Q: What does DFT (PBEsol) give for Ag2BeGeS4 (space group I-4)?
A: The long-wavelength refractive index n_∞ averaged over polarisation directions is 2.801.

Q: What does DFT (PBEsol) give for CLaN2O2Y (space group P3m1)?
A: The long-wavelength refractive index n_∞ averaged over polarisation directions is 2.060 and the optical anisotropy Δn (n_e − n_o) is 0.322.

Task: estimate the DFT (PBEsol) result for ordered CdIn0.5Al1.5O4 (space group R-3m).
Answer: long-wavelength refractive index n_∞ averaged over polarisation directions 2.040 and optical anisotropy Δn (n_e − n_o) 0.128

Task: estimate the DFT (PBEsol) result for Cu3S3SeV (space group R3m).
Answer: long-wavelength refractive index n_∞ averaged over polarisation directions 2.813

Q: What does r2SCAN meta-GGA give for AgCa2IO6 (space group R3) (uniaxial strain ε = +1.5% along [1-100])?
A: The long-wavelength refractive index n_∞ averaged over polarisation directions is 1.940.

Q: What does DFT (PBEsol) give for Mg3PCl3 (space group Pm-3m)?
A: The long-wavelength refractive index n_∞ averaged over polarisation directions is 2.139 and the optical anisotropy Δn (n_e − n_o) is 0.000.

Task: estimate the DFT (PBEsol) result for LiTaSe3 (space group R3c) (remark: doubtful).
Answer: long-wavelength refractive index n_∞ averaged over polarisation directions 4.603

Q: What does DFT (PBEsol) give for AuCsO (space group Cmcm) (remark: doubtful: two programs disagree under PBEsol)?
A: The long-wavelength refractive index n_∞ averaged over polarisation directions is 1.972.

Q: What does DFT (PBEsol) give for LiAlSiO4 (space group I-4)?
A: The long-wavelength refractive index n_∞ averaged over polarisation directions is 1.615 and the optical anisotropy Δn (n_e − n_o) is 0.025.
In the lab, LiAlSiO4 (eucryptite) shows a size of the birefringence of 0.014 (at 589 nm). In the lab, LiAlSiO4 (α-eucryptite) shows a refractive index of 1.572 (single crystal, at 589 nm, single value).

Q: What does DFT (PBEsol) give for KLiMgS2 (space group I-4m2)?
A: The long-wavelength refractive index n_∞ averaged over polarisation directions is 1.955 and the optical anisotropy Δn (n_e − n_o) is -0.078.

Task: estimate the r2SCAN meta-GGA result for Cd3PFI2 (space group Pm) (remark: doubtful).
Answer: long-wavelength refractive index n_∞ averaged over polarisation directions 2.246

Q: What does AM05 give for BaCdOPo (space group P63mc) (remark: doubtful)?
A: The long-wavelength refractive index n_∞ averaged over polarisation directions is 3.043.